Crystal, Symmetry, Case, Method, Remark, "Ni-rich equilibrium activation enthalpy of diffusion via V_Ni, with its most stable site as the zero of energy [eV]", "Equilibrium activation energy Q for diffusion via Ni vacancies in the Si-rich limit, measured from its lowest-energy site [eV]"
Ni2Si, Pnma, "dissolved Al, rich limits set by the pure elements or spontaneous vacancies, ignoring other compounds", RPBE on r2SCAN geometries, the same calculation in r2SCAN missed its lab check, 4.58, 1.50